{"formula": "aqueous oxidation of the Ge-Si bond of GeH-Si at a corner of a ten-atom cage cut from silicon and capped with H, as on a (111) face, with Si elsewhere (a cluster model of SiGe) by HO2⁻", "case": "stepwise oxidation mechanism, 3 additional explicit waters, etchant concentration 1 mol/L", "xc": "r²SCAN-D4/SMD//B3LYP-D4", "remark": "this method missed its lab check", "ΔG_RC relative to isolated reactants (T = 25 °C) [kJ/mol]": 27.4, "relative Gibbs energy of TS1 (Si-O formation, 25 °C, separated reactants taken as zero) [kJ/mol]": 41.3, "free energy of the intermediate before bond cleavage with respect to the isolated reactants at 25 °C [kJ/mol]": 6.0, "Gibbs energy of the second transition state relative to the separated reactants (Ge-O forms, Ge-Si breaks and O-O breaks, 25 °C) [kJ/mol]": 10.3, "G(product complex) − G(separated reactants) at 25 °C [kJ/mol]": -382.3}
{"formula": "amorphous In-Ga-Zn oxide (In:Ga:Zn = 1:1:2)", "case": "Zn atom (neighbours O at 1.94, 1.96, 2.01 and 2.17 Å; H at 1.83 Å; nearest metal Zn at 2.67 Å; 1.83 Å from the defect) at interstitial H (charge 0; as H on metal; nearest metals Zn at 1.8 Å, Zn at 1.8 Å, Ga at 2.5 Å, Zn at 2.9 Å and Zn at 3.0 Å)", "xc": "HSE06 on r²SCAN geometries", "remark": "a learned potential made the glass; the structure isn't a minimum in HSE06; this form is never the stable one in HSE06", "spin-up minus spin-down s-electron count in the atomic PAW sphere [electrons]": -0.013, "p spin population ρ_p inside the atom's PAW sphere [electrons]": -0.003, "local d spin magnetization in the PAW sphere [electrons]": 0.054}
{"formula": "HF₂⁻ attack on a GeH₂(OH)-SnH₃ cluster representing GeSn with Ge–Sn bond rupture in aqueous medium", "case": "3 additional explicit water molecules, 1 M etchant, direct pathway without adduct formation", "xc": "PBE0-D3(BJ)/SMD//B3LYP-D4", "remark": "this method missed its lab check", "Gibbs energy of activation at 25 °C taken as the largest increase from the reactants or any preceding minimum [kJ/mol]": 108.6, "log10 of the per-bond transition state theory rate in s⁻¹ at 25 °C in 1 M etchant": -6.2}
{"formula": "amorphous-phase InGaZnO₄", "case": "O atom (bonded to 1 In, 1 Ga and 2 Zn; 3.12 Å from the defect) at interstitial H (charge -1; as H on metal; nearest metals Zn at 1.6 Å, Zn at 1.8 Å, In at 2.7 Å, In at 2.7 Å and Zn at 3.2 Å)", "xc": "HSE06 on r²SCAN geometries", "remark": "such values missed their lab check; a learned potential made the glass; usually not the lowest form at this charge; includes a lasting rearrangement of the glass", "¹⁷O quadrupolar coupling constant C_Q [MHz]": -3.17}
{"formula": "the 180° domain wall on (10-10) in wurtzite Ga0.667In0.333N", "case": "the zigzag inversion boundary IDB*, one random arrangement of 216 sites", "xc": "r²SCAN+rVV10", "remark": "not checked against measurements", "DW energy [mJ/m²]": 288, "average domain wall migration barrier per unit area for a one-step advance of a flat wall [mJ/m²]": 543}
{"formula": "silicon (001) (clean, 2x1 reconstruction)", "case": "band of the antisymmetric Si-H stretch of SiH2 bonded to Si (one mode per cell) at the reacting site after the step Si2H6(g) → Si2H5* + H* (at the two atoms of one dimer (bare Si and bare Si)), 2.4 nm² per periodic cell", "xc": "r²SCAN+rVV10", "remark": "not checked against measurements; this method's intensities are noisy on Si and Ge, and weak ones by twofold or more; the product may have lower forms", "IR intensity per cell from the dynamic dipole normal to the surface [km/mol]": 38}
{"formula": "H₂ adsorbed on silicon-terminated CoSi₂(111) after deposition of 13.5 at./nm² of silicon", "case": "slab cell with a surface area of 1.12 nm²", "xc": "rev-vdW-DF2", "remark": "this method missed its lab check on clean surfaces", "adsorption energy ΔE_ads (exothermic negative) [eV]": -0.07, "ΔE_ads relative to the clean surface (positive = weaker adsorption) [eV]": -0.02}
{"formula": "[Ru(C₄H₅O₆)(H₂O)₄]²⁺(aq)", "case": "octahedral, doublet, ligand bound by 1 alcohol O and 1 carboxyl O, protonated at alcohol O and carboxyl O ×2; ligand, in any protonation state: L-tartrate", "xc": "ωB97M-V/SMD//B3LYP-D4 with 12 explicit outer waters", "total IAO charge of the explicit outer hydration shell [e]": 0.90}
{"formula": "N impurity at the fcc-Cu Σ13(510)[001] STGB", "case": "Γ = 1/0.98 atoms/nm²", "xc": "r²SCAN", "remark": "this method missed its lab check", "lowest segregation energy, referenced to an interstitial site in bulk Cu (negative values favour segregation) [eV]": -1.08}
{"formula": "Al₃Cu₂", "sg": "#164", "case": "point defect V(Cu)", "xc": "RPBE + defect scattering theory", "remark": "not checked against measurements", "direction-averaged residual resistivity per atomic percent in the dilute limit [μΩ cm per at.%]": 3.64}
{"formula": "process ZrF₂Cl₂(g) + e⁻ → ZrFCl₂(g) + F⁺(g) + 2e⁻", "xc": "r²SCAN-D4//ωB97X-D3(BJ)", "remark": "not checked against measurements", "thermodynamic energy threshold E_thr at 0 K [eV]": 24.11}
{"formula": "cyclo[CH2CH2CH2CH2CH] adsorbed on Ni/Si-terminated NiSi(010) (axes b < a < c)", "xc": "rev-vdW-DF2", "remark": "this method missed its lab check", "formation energy w.r.t. CH₄(g) + H₂(g) [eV]": 2.89}
{"formula": "the aqueous cleavage of the Sn-O bond of Sn(CH3)(OH)2-OSn(OH)2CH3 (a cluster model of a tin-oxo resist) by HF2⁻", "case": "3 further explicit waters, etchant at 1 mol/L, a path on which the metal first binds the new group", "xc": "PBE0-D3(BJ)/SMD//B3LYP-D4", "remark": "this method missed its lab check; includes the metal's uptake of water; the metal may hold too few waters; forms with a further bridge, which can be much lower, were left out", "ΔG_RC relative to isolated reactants (T = 25 °C) [kJ/mol]": 8.1, "Gibbs free energy at 25 °C of intermediate Int1 (after the metal binds a new ligand other than water, before bond cleavage) referenced to the infinitely separated reactants [kJ/mol]": -15.7, "Gibbs energy at 25 °C of the second transition state, where the tin–fluorine bond forms, referenced to infinitely separated reactants [kJ/mol]": 4.8, "G_rel of intermediate 2 after coordination of a new non-water ligand to the metal and before bond cleavage (25 °C, reference: separated reactants) [kJ/mol]": -38.5, "relative free energy of TS3 (2 H transfers, 25 °C, isolated reactants = 0) [kJ/mol]": -10.5, "Gibbs free energy at 25 °C of the 3rd intermediate (bond uncleaved, newly coordinated non-aqua ligand on the metal) minus that of the isolated reactants [kJ/mol]": -38.5}
{"formula": "low-cristobalite SiO₂(101) carrying 4.9 single (non-geminal) silanols per nm²", "case": "reaction BuSH → SBu* + H* (by S-H scission, opening one of the surface's Si-O bonds; BuSH = butanethiol), in-plane cell area 1.63 nm², pressure of the gas 10 Pa", "xc": "transition-state theory on HSE06-D3(BJ)//r²SCAN+rVV10", "remark": "r2SCAN+rVV10 missed its lab check on sticking probabilities; with estimated vibrations", "log10 of the rate constant from the adsorbed state in s⁻¹ at 250 °C": -5.9}
{"formula": "near-interface Ga dangling bond with three N back-bonds at Al₂O₃/Al₀.₂₅Ga₀.₇₅N(0001)", "case": "0.9 Å into the Al0.25Ga0.75N from interface 1, the Ga face, (0001), of Al0.25Ga0.75N against Al2O3, total charge 0, reaction: Ga• + H2O → Ga-OH + H", "xc": "r²SCAN + harmonic transition-state theory", "remark": "one path at one site in one model; the released atom ends up bonded, not free; only H's modes are counted; no tunnelling; not checked against measurements", "reverse H/D kinetic isotope effect at 125 °C": 1.2, "reverse H/D kinetic isotope effect at 400 °C": 1.3}
{"formula": "gas-phase reaction GeCl3(NHEt) → GeCl3(NH2) + C2H4", "xc": "CCSD(T)//PBE0-D3(BJ)", "remark": "not checked against measurements", "ΔH‡_298K for a single step [kJ/mol]": 301.2}
{"formula": "oxygen vacancy near the a-Al₂O₃/a-In₃GaZn₂O₈ interface", "case": "4.2 Å deep in the a-Al₂O₃ layer measured from interface 2, bonded to 3 Al", "xc": "r²SCAN", "remark": "one site in one model; shallow levels aren't counted; a lower structure may be missing", "equilibrium charge state over the entire bandgap of amorphous In₃GaZn₂O₈ [e]": 2}
{"formula": "CTi", "sg": "#225", "case": "cleavage along the (111) plane, stepped cut, 6.12 Å × 6.12 Å cell with a cell angle of 60°", "xc": "r²SCAN", "remark": "not checked against measurements; r2SCAN probably overstates the clean faces' magnetism", "relaxed W_sep (two-surface total, lowest-energy r2SCAN geometry found) [J/m²]": 6.25}
{"formula": "hydroxylated monoclinic HfO2(-111), with 2.3 terminal OH and 2.3 bridging OH per nm²", "case": "surface Hf atom (bonded to 6 O, and to Cl of the adsorbate; 1.8 Å below the adsorbate-free surface's top heavy atom) beside intact adsorbed AlMe2Cl, coverage 0.76 per nm²", "xc": "r²SCAN+rVV10", "min. Hf-O bond distance [Å]": 2.06, "maximum Hf–O bond length [Å]": 2.27, "d(Hf–Cl_ads) [Å]": 2.68}
{"formula": "K–W pair (neutral atoms, isolated)", "case": "lowest electronic state found, head-on collision, vs. center-of-mass energy", "xc": "scalar-relativistic LDA", "remark": "not checked against measurements; lacks spin-orbit coupling, which matters here", "distance of closest approach at 1 eV [Å]": 2.050, "distance of closest approach at 3 eV [Å]": 1.872, "distance of closest approach at 10 eV [Å]": 1.611, "distance of closest approach at 30 eV [Å]": 1.360, "distance of closest approach at 100 eV [Å]": 1.075}
{"formula": "the gas-phase dissociative electron attachment e⁻ + CF3COOH → CF3CO + OH⁻", "case": "parent molecule: trifluoroacetic acid", "xc": "PBE0-D3(BJ)//ωB97X-D3(BJ)", "remark": "not checked against measurements", "thermodynamic energy threshold E_thr at 0 K [eV]": 3.06}
{"formula": "electron-impact ion-pair formation from gas-phase SnH₃Br giving SnH₂Br⁺ and H⁻", "xc": "CCSD(T)//ωB97X-D3(BJ)", "remark": "not checked against measurements", "thermodynamic energy threshold E_thr at 0 K [eV]": 10.15}
{"formula": "LaF3(0001)", "case": "ligand transfer F* + Sn(acac)2 → acac* + SnF(acac), which hands acac to a top La atom (originally bonded to 9 F), 1.33 nm² cell", "xc": "rev-vdW-DF2//r²SCAN+rVV10", "remark": "r2SCAN+rVV10 missed its lab check on barriers; a higher saddle may lie on the way; a lower path may exist; the saddle covers only a later part of the step; the saddle covers only part of the step", "barrier for the reverse step, starting from the adsorbed products [eV]": 0.26}
{"formula": "bare (0001)-oriented ruthenium surface", "case": "O atom (bonded to C, and to 2 Ru of the surface) of intact adsorbed benzaldehyde, adsorbate coverage of 0.99 per nm²", "xc": "r²SCAN+rVV10", "length of the O–C bond [Å]": 1.36, "d_min(O_ads–Ru_surf) [Å]": 2.19, "maximum O–Ru bond distance to the substrate [Å]": 2.40, "z coordinate relative to the highest non-hydrogen atom of the slab without adsorbate [Å]": 1.9}